DFT results

Compound & Case & Functional & Result \\
\hline
intermediate in the aqueous oxidation of the Ge-H bond of Ge(GeH3)(OH)2-H (a cluster model of germanium) by H2O2 & 3 further explicit waters, etchant at 1 mol/L, multistep oxidation; at this point: adduct & B3LYP-D4/C-PCM & Ge-H distance (bond to the leaving group) 1.541 Å \\
transition state of the gas-phase oxidative addition MoCp2 + GeH4 → MoH(GeH3)Cp2 & S = 1 pathway & ωB97X-D3(BJ) & Ge-H distance (breaking bond) 1.67 Å; Ge-H Mayer bond order (breaking bond) 0.56; Mo-Ge distance (forming bond) 2.82 Å; Mo-Ge Mayer bond order (forming bond) 0.45; Mo-H distance (forming bond) 1.93 Å; Mo-H Mayer bond order (forming bond) 0.37 \\